Calculated properties

Zr₆PtSb₂ [P6̄2m] | r²SCAN | ρa(300 K) 130 uOhm cm | c-axis resistivity at 300 K 21 uOhm cm